[DFT (r2SCAN)] MgTi2C (R-3m): DOS within ~0.2 eV of E_F = 0.522 states/eV per atom, mean carrier speed at the Fermi energy = 2.907 10⁵ m/s, Drude plasma energy ħω_p averaged over directions = 3.051 eV, Drude plasma frequency for light polarized along c = 2.572 eV, orientationally averaged ρλ figure of merit = 17.68 10⁻¹⁶ Ω m², resistivity–mean free path product in the basal plane = 15.35 10⁻¹⁶ Ω m²
[SCAN] tetragonal VIr: DOS within ~0.2 eV of E_F = 0.997 states/eV per atom, mean carrier speed at the Fermi energy = 4.680 10⁵ m/s
[DFT (LDA)] orthorhombic TaMnIrNi (#47): DOS within ~0.2 eV of E_F = 0.949 states/eV per atom, mean carrier speed at the Fermi energy = 2.943 10⁵ m/s, spin polarization near E_F = 0.76 %, largest single-site spin moment (m_max) = 2.065 Bohr magnetons
[HSEsol] Ba2Cu2In (Immm): DOS within ~0.2 eV of E_F = 0.582 states/eV per atom
[DFT (r2SCAN)] cubic CaPdAg4 (#216), under biaxial strain of +0.5% in the (111) plane: DOS within ~0.2 eV of E_F = 0.261 states/eV per atom, energy relative to the unstrained structure = 0.401 meV atom⁻¹, average in-plane stress (tensile positive) = 0.673 GPa
[PBEsol+SOC] LaRu2Zn3 (P6/mmm): DOS within ~0.2 eV of E_F = 0.792 states/eV per atom
[DFT (r2SCAN)] trigonal In3P2 (#164) (remark: doubtful): DOS within ~0.2 eV of E_F = 0.336 states/eV per atom
[WC] TiAuIn2 (P4/mmm): DOS within ~0.2 eV of E_F = 0.551 states/eV per atom, mean carrier speed at the Fermi energy = 4.321 10⁵ m/s
[DFT (LDA)] monoclinic ReSSe (#12): DOS within ~0.2 eV of E_F = 0.726 states/eV per atom
[DFT (r2SCAN)] trigonal In2Se (#164): DOS within ~0.2 eV of E_F = 0.288 states/eV per atom, mean carrier speed at the Fermi energy = 8.476 10⁵ m/s
[DFT (LDA)] orthorhombic SrEuIr4Ge4 (#65): DOS within ~0.2 eV of E_F = 0.644 states/eV per atom, spin polarization near E_F = 56.89 %, largest single-site spin moment (m_max) = 6.631 Bohr magnetons
[rVV10] trigonal Ti2ZrS4Se2 (#156), under biaxial strain of +0.5% in the (0001) plane: DOS within ~0.2 eV of E_F = 0.212 states/eV per atom, energy relative to the unstrained structure = 0.437 meV atom⁻¹, average in-plane stress (tensile positive) = 0.661 GPa
[optB88-vdW] orthorhombic ZrRuGa (#74): DOS within ~0.2 eV of E_F = 0.984 states/eV per atom
[DFT (r2SCAN)] orthorhombic Co2TaAl3 (#65): DOS within ~0.2 eV of E_F = 0.648 states/eV per atom
[rev-vdW-DF2] trigonal Ge3S4Se2 (#156): DOS within ~0.2 eV of E_F = 0.131 states/eV per atom
[vdW-DF3-opt1] trigonal HfZrSe2Te2 (#164), under biaxial strain of +0.5% in the (0001) plane: DOS within ~0.2 eV of E_F = 0.261 states/eV per atom, energy relative to the unstrained structure = 0.335 meV atom⁻¹, average in-plane stress (tensile positive) = 0.503 GPa
[MS-B86bl] AgZr3 (I4/mmm): DOS within ~0.2 eV of E_F = 1.184 states/eV per atom, mean carrier speed at the Fermi energy = 2.822 10⁵ m/s
[hybrid DFT (HSE06)] NbMoSeTe3 (P3m1): DOS within ~0.2 eV of E_F = 0.136 states/eV per atom, spin polarization near E_F = -60.58 %, largest single-site spin moment (m_max) = 0.602 Bohr magnetons
[hybrid DFT (HSE06)] tetragonal LaCo2Ga2B (#123), under +3.38% shear between [100] and [001]: DOS within ~0.2 eV of E_F = 0.270 states/eV per atom, spin polarization near E_F = 62.06 %, largest single-site spin moment (m_max) = 1.399 Bohr magnetons, energy relative to the unstrained structure = 4.600 meV atom⁻¹, shearing stress = 2.845 GPa
[PBEsol+SOC] Ru2Si3 (I4/mmm), on the lattice of Ru2Al3: DOS within ~0.2 eV of E_F = 0.871 states/eV per atom
[hybrid DFT (HSE06)] tetragonal ZrTiNbAu (#99): DOS within ~0.2 eV of E_F = 0.790 states/eV per atom
[DFT-PBEsol] trigonal Si5C (#156), using the Ge5C cell parameters: DOS within ~0.2 eV of E_F = 0.070 states/eV per atom
[DFT (LDA)] C54 TiGe2 (Fddd), +1% biaxial strain in the (001) plane, other dimensions held: DOS within ~0.2 eV of E_F = 0.345 states/eV per atom, energy relative to the unstrained structure = 2.480 meV atom⁻¹, average in-plane stress (tensile positive) = 2.634 GPa
[DFT-PBEsol] NbNi2 (Cmcm): DOS within ~0.2 eV of E_F = 0.700 states/eV per atom, modulus of rigidity (Hill average) = 64.84 GPa, modulus of elasticity (Hill average) = 176.9 GPa, Drude plasma energy ħω_p averaged over directions = 4.045 eV, orientationally averaged ρλ figure of merit = 12.16 10⁻¹⁶ Ω m², ν (Hill average) = 0.364